Calculated properties

DFT-r2SCAN run on Sc6Ni2As (Immm) finished: smallest nickel–nickel separation d_min = 2.45 angstrom, Sc–Ni nearest-neighbor distance = 2.49 angstrom, Sc–As nearest-neighbor distance = 2.75 angstrom